Formula, Space group, Method, Result
LaNi2Al2, Fddd, r2SCAN, average Bader charge of La 1.42 e; average Bader charge of Ni -1.89 e; average Bader charge of Al 1.18 e
ZnAuZr, No. 189, r2SCAN, average Bader charge of Zr 1.73 e; average Bader charge of Au -1.73 e; average Bader charge of Zn 0.00 e
Ti5GaTe2, I4/mcm, r2SCAN, average Bader charge of Ti 0.95 e; average Bader charge of Ga -1.46 e; average Bader charge of Te -1.64 e
CuNiMn₂N, No. 123, r2SCAN, average Bader charge of Mn 0.89 e; average Bader charge of Ni 0.18 e; average Bader charge of Cu -0.44 e; average Bader charge of N -1.52 e
Ni₂Zr₃Y₂, No. 12, r2SCAN, average Bader charge of Y 1.29 e; average Bader charge of Zr 0.51 e; average Bader charge of Ni -2.05 e
Ba₆AsTe₂Br₃, No. 12, r²SCAN+rVV10, average Bader charge of Ba 1.29 e; average Bader charge of As -1.96 e; average Bader charge of Te -1.50 e; average Bader charge of Br -0.93 e
Ga₂TiZr₂, No. 127, r2SCAN, average Bader charge of Zr 1.21 e; average Bader charge of Ti 0.79 e; average Bader charge of Ga -1.61 e
Al₂PtPdSr, No. 129, r2SCAN, average Bader charge of Sr 1.41 e; average Bader charge of Pd -1.67 e; average Bader charge of Pt -3.07 e; average Bader charge of Al 1.67 e